Computed values

S solute atom at the [1-10]-axis Σ11 symmetric tilt CSL boundary on the (113) plane of fcc Cu, 1 solute atom per 0.85 nm²; DFT (PBEsol) (remark: the same calculation in r2SCAN missed its lab check); segregation energy at the preferred site with respect to the substitutional position in bulk Cu (negative = exothermic) -0.35 eV